Calculated properties

Calculations on Zn₃Mg₂S₂Se₃ in No. 44 (-1% biaxial strain in the (010) plane) with PET-OMat-S (machine-learned potential) yield an elastic strain energy of 1.472 meV atom⁻¹ and a ⟨σ_∥⟩ (tension positive) of -1.021 GPa.

Calculations on CoMn in No. 221 (+3% uniaxial strain along [001]) with MACE-MPA-0 (machine-learned potential) yield an elastic strain energy of 5.327 meV atom⁻¹ and a σ_uniaxial (tensile > 0) of 4.515 GPa.

With SevenNet-l3i5 (machine-learned potential), we obtain for WTa₆ in No. 12 (+3% biaxial strain in the (010) plane) an elastic strain energy of 16.00 meV atom⁻¹ and a ⟨σ_∥⟩ (tension positive) of 4.552 GPa.

Calculations on CdCoMnSi in No. 99 (+3.6% biaxial strain in the (100) plane, other dimensions held) with PET-OMat-S (machine-learned potential) yield an elastic strain energy of 26.78 meV atom⁻¹ and a ⟨σ_∥⟩ (tension positive) of 7.854 GPa.

With DFT-HSE06, we obtain for Sb2InSn in P4/mmm (-1% biaxial strain in the (001) plane) (remark: doubtful) an elastic strain energy of 2.779 meV atom⁻¹.

Calculations on trigonal potassium germanium fluoride (-1.2% biaxial strain in the (0001) plane) with MACE-MPA-0 (machine-learned potential) yield an elastic strain energy of 0.843 meV atom⁻¹ and a ⟨σ_∥⟩ (tension positive) of -0.772 GPa.

With rVV10, we obtain for BiAs₇S₁₂ in No. 6 (+0.8% biaxial strain in the (010) plane) an elastic strain energy of 0.406 meV atom⁻¹ and a ⟨σ_∥⟩ (tension positive) of 0.341 GPa.

Calculations on stannite Cu2ZnGeSe4 in I-42m (+1.5% biaxial strain in the (110) plane) with PET-OMat-S (machine-learned potential) yield an elastic strain energy of 3.566 meV atom⁻¹ and a ⟨σ_∥⟩ (tension positive) of 1.661 GPa.

With optPBE-vdW, we obtain for kesterite ZnCu₂GeTe₄ (+0.5% uniaxial strain along [001]) an elastic strain energy of 0.072 meV atom⁻¹ and a σ_uniaxial (tensile > 0) of 0.191 GPa.

Calculations on ScP in P-6m2 (+3% uniaxial strain along [11-20]) with CHGNet 0.3.0 (machine-learned potential) yield an elastic strain energy of 4.896 meV atom⁻¹ and a σ_uniaxial (tensile > 0) of 2.676 GPa.

With PET-OMAD-S (machine-learned potential), we obtain for HfV2Ta6C6 in Immm (-1.2% biaxial strain in the (010) plane) an elastic strain energy of 5.329 meV atom⁻¹ and a ⟨σ_∥⟩ (tension positive) of -5.840 GPa.

With DFT-PBEsol, we obtain for ZnMgSe₂ in No. 187 (+1% uniaxial strain along [0001]) an elastic strain energy of 0.384 meV atom⁻¹ and a σ_uniaxial (tensile > 0) of 0.581 GPa.